Calculated properties

Crystal  Symmetry  System  Method  Remark  Result
Al3Ti  I4/mmm  randomly placed Ti vacancies, D022 structure, 6.2 per 100 lattice sites, or 25% of the Ti sites  PBEsol  -  g(E_F), electronic density of states per atom at the Fermi level 0.46 states/(eV atom)
a-InGaO (In:Ga = 1:1)  -  O atom (bonded to 1 In and 2 Ga; 2.78 Å from the defect) at an O vacancy holding two H (charge 0; as two H on metals; the missing O was bonded to 2 In and 1 Ga; nearest metals Ga at 1.9 Å, In at 2.1 Å, In at 2.2 Å, Ga at 3.6 Å and In at 3.7 Å)  r2SCAN  not checked against measurements; a learned potential made the glass; with the core hole its sign may differ  O 1s binding energy shift in the initial-state approximation, relative to the O mean in the pristine film 0.14 eV; O 1s binding energy shift without final-state effects, relative to the same atom in the absence of the defect -0.11 eV
regular In–O bond near the interface between amorphous InGaZnO4 and amorphous Al2O3 on top of it  -  2.0 Å into the amorphous InGaZnO4 from interface 1, total charge 0, reaction: In-O + H2 → In-H + H-O  RPBE + transition-state theory with a kT/h prefactor  one path at one site in one model; the bonds that change differ from those named; not checked against measurements  log₁₀ of the forward reaction rate (s⁻¹) including zero-point energy at 125 °C 3.6; log₁₀ of the forward reaction rate (s⁻¹) including zero-point energy at 400 °C 7.6; log10 k_−1 (k_−1 in s⁻¹, reverse step, ZPE-corrected) at 125 °C -0.7; log10 k_−1 (k_−1 in s⁻¹, reverse step, ZPE-corrected) at 400 °C 5.1
gas-phase dissociation HiPr-amd → (CH3)2CHNC(CH3)NH + iPr  -  parent molecule: N,N'-diisopropylacetamidine  B2GP-PLYP-D3(BJ)//ωB97X-D3(BJ)  not checked against measurements  dissociation energy at 0 K 3.43 eV
isolated neutral Co–Zn atom pair  -  lowest electronic state found, head-on collision, vs. center-of-mass energy  scalar-relativistic r2SCAN  not checked against measurements  distance of closest approach at 300 eV 0.752 Å; distance of closest approach at 1000 eV 0.533 Å; distance of closest approach at 3000 eV 0.3805 Å
amorphous SiO2 surface bearing 4.1 OH groups per nm²  -  reaction O-H* + MoCl5 → O-MoCl4* + HCl at a full inhibitor layer of butyl(dimethylamino)dimethylsilane (bound by SiMe2(nBu)(NMe2) + H* → SiC6H15* + C2H7N; 2.1 per nm²), in-plane cell area 1.45 nm², pressure of the gas 10 Pa  transition-state theory on optB88-vdW//r2SCAN+rVV10  not checked against measurements; from a constrained structure, not a true saddle; one patch of a glass that a learned potential made; the slab has a lower form; with estimated vibrations  Arrhenius activation energy of the reaction from the adsorbed state at 400 °C 1.19 eV; log10 of the rate constant from the adsorbed state in s⁻¹ at 400 °C 3.3; log10 of the rate constant of the reverse reaction in s⁻¹ at 400 °C 11.1; log10 of the reactive sticking coefficient at 400 °C -7.8
O2 adsorbed on bare Cu(100)  -  coverage 0.99 per nm², intact  r2SCAN+rVV10  -  d_min(O_ads-Cu_surf) 1.93 Å; largest Δd(O-O) on adsorption 0.292 Å
amorphous SiOₓ with x = 1.75 (modelled as Si40O70)  -  reaction Si-O + NH3 → Si-NH2 + H-O of one molecule with one Si-O bond, at one 1.63 Å bond picked for a low transition state, with the attacked Si bonded to 4 O, and the leaving O to 2 Si at an angle of 137° to the bond  transition-state theory on r2SCAN+rVV10  not checked against measurements; the glass is a bond-switching model; no tunnelling or back reaction  log10 of the pre-exponential factor in s⁻¹ at 25 °C, including the zero-point contribution 15.1; log10 rate coefficient (s⁻¹, molecule already at the bond, 400 °C) 6.2; log10 per-bond rate (s⁻¹, equilibrated with 1 bar of gas, 400 °C) 2.2; log10 of the pre-exponential factor in s⁻¹ at 400 °C, including the zero-point contribution 13.8; log10 rate coefficient (s⁻¹, molecule already at the bond, 900 °C) 9.1; log10 per-bond rate (s⁻¹, equilibrated with 1 bar of gas, 900 °C) 3.7
reaction Rh(acac)(CO)2(g) + 3/4 chd(g) → Rh(s) + 5/4 C6H6(g) + 4 CO(g) + 11/4 H2(g)  -  acac: acetylacetonate, chd: 1,3-cyclohexadiene  RPBE//rev-vdW-DF2  this method missed its lab check, putting depositions too far uphill  electronic reaction energy ΔE_r 3.77 eV; Δ_rG at 200 °C, p_i = 1 bar for every gas -1.07 eV; Δ_rG at 300 °C, p_i = 1 bar for every gas -1.90 eV; Δ_rG at 400 °C, p_i = 1 bar for every gas -2.74 eV
orthorhombic Pca2₁ ZrO2  -  (111)-oriented film under +2% epitaxial (biaxial) strain, coherent polarization switching through the tetragonal phase  HSE06 on r2SCAN+rVV10 geometries  -  calculated E_g (at the transition state) 5.75 eV
anatase TiO2  I41/amd  Ge on Ti's site  r2SCAN with HSE06 band edges  -  lower end of the stable charge-state range 0.00 e
added Pb atom in a-InGaZnO4  -  q = +2 e, averaged over the simulation cells  r2SCAN  not checked against measurements; a learned potential made the glass; a lower path may be missing  migration energy barrier to a distance of 10 Å, referenced to the lowest site 2.91 eV